| compound | space group | case | functional | remark | result |
|---|---|---|---|---|---|
| Lu4C2SSe | P-6m2 | at the lattice parameters of Sc4C2SSe | DFT (LDA) | doubtful: the average over energy may be far from the value at the Fermi level itself, and can even change the other way | density of states within about 0.2 eV of the Fermi level 0.123 states/eV per atom |
| LaSbO3 | R3m | - | DFT-PBEsol | - | elastic Debye temperature 205.3 K |
| Al5AgMoNb | Pmm2 | - | DFT-r2SCAN | - | volume 15.6 Å³ per atom |
| CuSr2 | I4/mmm | at the lattice parameters of Sr2Au | DFT-PBEsol | - | resistivity at 300 K 26.2 μΩ cm |